Simulation summary

Cs₄MnSn₂O₇ in No. 2 by PBE+U → formation energy from the elements -1.83 eV atom⁻¹
GaAlNP in No. 156 by DFT-PBEsol → shear modulus (VRH average) 62.07 GPa, Young's modulus E in the Hill approximation 158.5 GPa, elastic stiffness constant C11 203.6 GPa, elastic stiffness constant C12 82.16 GPa, elastic stiffness constant C13 60.96 GPa, elastic stiffness constant C33 253.3 GPa
Tl₃Mg in No. 194, -3% uniaxial strain along [11-20] by DFT-PBE (remark: doubtful) → DOS within ~0.2 eV of E_F 0.501 states/eV per atom
TaMoN₂ in No. 156 by DFT-PBEsol → density ρ 12.42 g/cc, mean nearest-neighbor separation 2.179 Å, length of lattice vector a 5.731 Å, lattice constant c 5.733 Å, average distance from the Ta site to its 6 nearest neighbors 2.197 Å
Sr₂MoCrO₆ in No. 123 by PET-OMat-S (machine-learned potential) (remark: not the ground state; without LO-TO splitting) → maximum zone-center phonon frequency (no LO-TO splitting) 805 1/cm
BeZnS2 in P3m1 by r²SCAN+D3(BJ) → lowest q = 0 optical phonon frequency ν_opt (minus sign if imaginary) 113.9 1/cm
GeSi₅C₆ in No. 156 by GFN1-xTB (tight binding) → hole effective mass (harmonic mean over directions) 0.944 m_0
ordered WS₁.₅Se₀.₅ in No. 31 by HSE06@PBE → calculated band gap 1.43 eV
CuGaAsCl in No. 24, at 8 GPa by hybrid DFT (HSE06) → calculated band gap 1.50 eV
Sc₄N₃F₃ in No. 5, -1% uniaxial strain along [100] by DFT-PBEsol → distance from N to its farthest first-shell neighbor 2.274 Å, ⟨ε_⊥⟩ 0.470 %
perovskite CdVO3 in Pnma by DFT (r2SCAN) → volume 10.6 Å³ per atom
PbSnSeTe in R3m, at 1 GPa by DFT-PBEsol → lowest q = 0 optical phonon frequency ν_opt (minus sign if imaginary) 51.74 1/cm
CuSn₃O₄ in No. 42 by rev-vdW-DF2 → magnetization M 0.00 μB per atom
CdBe₄S₄Te in No. 160 by PET-OMat-S (machine-learned potential) → volume 18.0 Å³ per atom
ordered PbHf₀.₅Zr₀.₅O₃ in No. 160, +0.5% uniaxial strain along [11-20] by DFT-PBE → calculated band gap 2.98 eV
AgCuO₄ in No. 38, at 2.5 GPa by DFT-PBEsol → length of lattice vector a 4.205 Å, unit cell dimension b 2.945 Å, lattice constant c 9.757 Å, density ρ 6.471 g/cc, mean nearest-neighbor separation 1.963 Å, minimum first-shell distance around Ag 2.015 Å
B1 InN by DFT (LDA) → calculated min. direct gap 1.242 eV [experiment: InN (P63mc): band gap 0.69 eV]
CdMnSSe in No. 160 by PW91 → DOS within ~0.4 eV of E_F 0.207 states/eV per atom, maximum local spin moment 4.178 Bohr magnetons
CoIn₂ in No. 15 by PW91 (remark: doubtful) → DOS within ~0.4 eV of E_F 0.818 states/eV per atom
VTaNbC₃ in No. 164, P-3m1 order with 33% unlike pairs by WC → DOS within ~0.4 eV of E_F 0.418 states/eV per atom
Zr₃Mo₃GaSn in No. 146, at 6 GPa by SevenNet-l3i5 (machine-learned potential) → volume 17.8 Å³ per atom
NbVC in No. 156, +3% biaxial strain in the (11-20) plane by vdW-DF-cx → DOS within ~0.2 eV of E_F 0.517 states/eV per atom, strain energy E_s 30.30 meV per atom, average in-plane stress (σ_xx + σ_yy)/2 (tensile > 0) 12.66 GPa
HfWO₅ in No. 6, +3.6% shear strain between [010] and [001] by AM05 → hole effective mass (harmonic mean over directions) 1.976 m_0, strain energy E_s 2.287 meV per atom, shear stress 1.592 GPa
W3MoO12 in I4mm, +0.5% biaxial strain in the (001) plane by DFT-PBEsol → volume 14.0 Å³ per atom